Simulation summary

Crystal & Symmetry & System & Method & Result & experiment \\
\hline
CSe$_{2}$ & #136 & external pressure of 1 GPa & r2SCAN & calculated energy gap 2.25 eV & - \\
SiO$_{2}$ & #141 & uniaxial strain ∥ [100]: +0.5% & r2SCAN & lowest zone-center optical phonon frequency (negative if imaginary) -30.85 cm^-1; ⟨ε$_{∞}$⟩ 1.819; long-wavelength index of refraction (isotropic average) 1.349 & unstrained SiO2 (amorphous, fused silica): refractive index 1.45 (visible); unstrained SiO2 (phase not stated): electronic permittivity 2.3 (from n squared) \\
ScIrRu$_{2}$ & #123 & - & r2SCAN & formation energy per atom -0.28 eV per atom & - \\
C$_{4}$H$_{9}$N$_{5}$ & #15 & - & HSE06+D3 & smallest first-neighbour distance of hydrogen 1.065 Å; largest H–ligand distance in the first coordination shell 1.092 Å & - \\
Fr2AgBr6 & Fm-3m & - & r2SCAN & electronic DOS in a window of about ±0.2 eV centered on the Fermi energy 0.441 states/eV per atom & - \\
Cr$_{3}$Sn & #223 & - & PBEsol+DMFT & largest local d moment surviving at long times in the paramagnet 0.394 Bohr magnetons; largest instantaneous d-shell magnetic moment 2.095 Bohr magnetons; quasiparticle mass enhancement factor m*/m$_{b}$ 1.453 & - \\
CuGaTi$_{2}$Se$_{6}$ & #146 & - & MACE-MPA-0 (machine-learned potential) & formation energy per atom -0.71 eV per atom & - \\
VFeCoNi & #47 & - & LDA & electronic DOS in a window of about ±0.2 eV centered on the Fermi energy 0.896 states/eV per atom; mean magnitude of the group velocity on the Fermi surface 2.390 10⁵ m/s; spin polarization around the Fermi energy -13.69 %; highest spin moment of any atom 1.174 Bohr magnetons; magnetocrystalline anisotropy energy E$_{MCA}$ (positive favors an easy axis) -0.003 meV per atom; uniaxial magnetocrystalline anisotropy constant K$_{u}$ (positive for easy axis) -0.051 MJ/m³ & - \\
TiTaFeCo & #216 & - & PBEsol+DMFT & largest local d moment surviving at long times in the paramagnet 0.601 Bohr magnetons; largest instantaneous d-shell magnetic moment 1.749 Bohr magnetons; quasiparticle mass enhancement factor m*/m$_{b}$ 1.775 & - \\
Mg$_{3}$CdZn$_{2}$S$_{6}$ & #8 & - & r2SCAN & calculated min. direct gap 2.991 eV & - \\
pentaerythritol (C$_{5}$H$_{12}$O$_{4}$) & - & external pressure of 8 GPa & r2SCAN+D3(BJ) & electron effective mass 0.82 m_e & - \\
ZrV$_{3}$ & #129 & - & SevenNet-l3i5 (machine-learned potential) & C$_{44}$ 24.50 GPa; ν$_{H}$ 0.415; isotropic aggregate V$_{P}$ 5.245 km/s; transverse acoustic velocity v$_{T}$ in polycrystalline form 2.001 km/s; elastic Debye temperature θ$_{D}$ 269.6 K & - \\
InAl$_{7}$As$_{7}$Sb & #8 & - & HSE06 & formation energy per atom -0.55 eV per atom & - \\
Si2CGe & Pmc21 & -1% biaxial strain in the (100) plane & GFN1-xTB (tight binding) & strain energy 2.697 meV per atom; direction-averaged in-plane stress σ$_{ip}$ (positive for tension) -2.689 GPa & - \\
Hf2ZrCr3N6 & P-62m & - & PET-OMat-S (machine-learned potential) & G$_{VRH}$ 152.8 GPa; Hill-averaged Young's modulus 391.3 GPa; C$_{11}$ 437.1 GPa; C$_{12}$ 177.0 GPa; C$_{13}$ 200.9 GPa; C$_{33}$ 711.6 GPa & - \\
FeIr$_{4}$Cd$_{3}$ & #123 & - & r2SCAN & mass per unit volume 15.32 g/cc; average distance from each atom to its closest neighbor 2.706 Å; lattice constant a 4.426 Å; lattice parameter c 6.426 Å; ⟨d$_{NN}$⟩ (Cd site, 8-fold coordination) 2.756 Å & - \\